Computed values

Crystal & Symmetry & Method & Remark & Total magnetic moment per atom [μ_B/atom] \\
\hline
Co₂NiPt & Cmcm, #63 & DFT (r2SCAN) & - & 1.31 \\
Zn₈CrSn₃O₂N₁₀ & Pc, #7 & DFT (r2SCAN) & - & 0.00 \\
Sc₆Ir₁₂Ga₂Al₃Sn & P4/mmm, #123 & DFT (r2SCAN) & - & 0.00 \\
MgZn4Te5 & P3m1 & r2SCAN+rVV10 & - & 0.00 \\
wurtzite-kesterite silver zinc tin sulfide & - & r2SCAN+rVV10 & - & 0.00 \\
CoRuB2 & Pmn21 & DFT (r2SCAN) & the magnetic order is undecided & 0.00 \\
MnOs3 & P63/mmc & DFT (r2SCAN) & - & 0.28 \\
LiTlPbO4 & Imma & DFT (r2SCAN) & - & 0.00 \\